Calculated properties

Formula  Symmetry  Functional  Energy of formation [eV/atom]  observed
NaSnP  P63mc  rev-vdW-DF2  -0.31  -
tetragonal LiClO$_{4}$  I4$_{1}$/amd, no. 141  r2SCAN  -0.59  LiClO4 (Pnma): formation enthalpy -381 kJ/mol (298.15 K)
hexagonal Ta$_{2}$HfCuS$_{6}$  P6$_{3}$/mcm, no. 193  r²SCAN+rVV10  -1.20  -
orthorhombic SbICl$_{2}$  Pnma, no. 62  r²SCAN+D4  -0.82  -